{"formula": "β-Si3N4(0001) with 6.0 NH2 and 6.0 NH per nm²", "case": "band of the free N-H stretch of hydrogen-bonded NH2 bonded to Hf and Si (one mode per cell) at the reacting site before the step N-HfCl(NH2)2* + NH3 → N-Hf(NH2)3* + HCl (earlier: HfCl4 binds at N-H and loses Cl as HCl, then NH3 replaces the grafted group's Cl with NH2, releasing HCl (twice)), 1.5 nm² cell", "xc": "r2SCAN+rVV10", "remark": "such values missed their lab check in r2SCAN+rVV10; rough for a hydrogen-bonded group", "band position with Morse anharmonic correction [cm^-1]": 3302}
{"formula": "OH-terminated α-cristobalite SiO₂(101) with 4.9 single Si-OH groups per nm²", "case": "band of the O-H stretch of weakly hydrogen-bonded OH bonded to Si (the higher in wavenumber of 2 such; 2 modes per cell) at the reacting site before the step O-HfCl3* + O → O-HfOCl2* + Cl (earlier: HfCl4 binds at O-H and loses Cl as HCl), cell area 1.6 nm²", "xc": "r2SCAN+rVV10", "remark": "such values missed their lab check in r2SCAN+rVV10; rough for a hydrogen-bonded group", "band position with Morse anharmonic correction [cm^-1]": 3589}